rev-vdW-DF2 predicts that Rh(acac)(cod) adsorbed on Rh(211) precovered with 5.6 Al per nm² (1.78 nm² cell, acac: acetylacetonate, cod: 1,5-cyclooctadiene) (remark: it may split as it lands) has a d_min(Rh–Al), adsorbate Rh to surface Al of 2.68 Å, a shortest Rh(adsorbate)–Rh(surface) bond length of 2.80 Å, a d_min(O–Al), adsorbate O to surface Al of 1.87 Å, a d_min(C–Rh), adsorbate C to surface Rh of 2.19 Å, a longest carbon-carbon bond length in the adsorbate of 1.54 Å and a rhodium–oxygen bond length in the adsorbate of 2.28 Å.